{"compound": "silicon", "system": "zirconium interstitial, charge +2, spin 1, about C3v symmetry, nucleus: Si with 4 Si at 2.33 to 2.36 Å, 4.85 Å from the atom with the most spin, mean of 3 alike", "method": "HSE06", "remark": "the isotropic part lacks core polarization", "Fermi-contact hyperfine coupling a for silicon-29 [MHz]": -11.4, "b(²⁹Si) (A∥ = a + 2b) [MHz]": -0.76}